Formula & Symmetry & System & Functional & Computed band gap [eV] & experiment \\
\hline
rock-salt CaO & Fm-3m & (110) surface, 6.8 Å film & HSE06@PBE & 3.66 & bulk CaO (NaCl type, Fm-3m): band gap = 7.0 eV (approximate value) \\